When the In_Hg defect (site 3 of 3) in Be1 Hg3 S4 (P1) (1 in 12) is calculated with GGA-PBEsol (remark: doubtful: it relaxed to a cell whose proportions differ from the given one's by over 8%), the substitution energy is -0.40 eV.